Computed values

Task: estimate the DD-RSH-CAM result for a selenium substitutional on bromine in Li2MgBr4 (Cmmm, orthorhombic) (Wyckoff 4j, x = 0, y = 0.26, z = 0.5) (remark: further charges may be stable).
Answer: (+/3+) CTL above the VBM 1.68 eV, (+/3+) CTL below the CBM 5.79 eV, (0/+) CTL above the VBM 2.48 eV, (0/+) CTL below the CBM 4.98 eV, (−/0) CTL above the VBM 2.87 eV and (−/0) CTL below the CBM 4.59 eV